formula; space group; system; theory; me* [m_e]
BaMg2Si2O7; C2/c; +2% uniaxial strain along [100], other dimensions held; hybrid DFT (HSE06); 0.42